DFT results

Crystal  Space group  Theory  Directional harmonic mean hole mass ⟨1/mh*⟩⁻¹ [m_e]
LuScSi₂O₇  C2, no. 5  r²SCAN  3.109